Ba<sub>2</sub>RhAu (R3m) by PBEsol → N(E) within ~0.2 eV of E<sub>F</sub> 0.814 states/eV per atom
YZnGa (Imm2), -3% uniaxial strain along [001], other dimensions held by PBEsol → N(E) within ~0.2 eV of E<sub>F</sub> 0.627 states/eV per atom, strain energy E<sub>s</sub> 8.778 meV/atom, tension-positive uniaxial stress -4.611 GPa